DFT results

Calculations on Ba4Tl3InBi4 in Cm with r2SCAN meta-GGA yield a ⟨d⟩ from the Bi site to its 7 NNs of 3.388 Å.